[Boltzmann equation in PET-MAD (on a structure that the potential relaxed and DFT didn't)] CrVO4-type InPO4 [Cmcm], temperature: 300: mean free path above which phonons carry half of the heat at 300 K (Boltzmann transport, machine-learned potential) = 36.0 nm